When Os on Si's site in NiSi (space group Pnma) is calculated with r²SCAN, the q_Bader(Os) is -0.54 e, the local magnetic moment on Os is 0 μB, the trace of the relaxation volume tensor is 2.1 Å^3, the shortest Os-Ni interatomic distance is 2.42 Å and the shortest Os-Si interatomic distance is 2.50 Å.
We ran r²SCAN on Os at the Al position (Os_Al) in Al1 Ru1 (space group Pm3̄m) and found that its q_Bader(Os) is -0.22 e, its local magnetic moment on Os is 0.91 μB, its trace of the relaxation volume tensor is 2.5 Å^3, its shortest Os-Ru interatomic distance is 2.59 Å and its shortest Os-Al interatomic distance is 3.00 Å.
We ran r²SCAN on Osᵢ migration in N1 Zr1 (space group Fm3̄m) and found that its Bader charge on Os in the most stable configuration is -1.45 e, its local magnetic moment on Os in the most stable configuration is 0 μB, its defect relaxation volume in the ground state is 27.4 Å^3, its shortest Os-N distance in the lowest-energy state is 1.96 Å and its shortest Os-Zr distance in the lowest-energy state is 2.40 Å.